First-principles data

DFT-r2SCAN run on O segregated at the Σ5 (210)[001] symmetric tilt grain boundary in fcc Au, area per solute atom of 0.76 nm² (remark: not checked against measurements) finished: free-surface segregation energy from an interstitial site in bulk Au (negative if bound) (solute left where the cleavage finds it) = -1.28 eV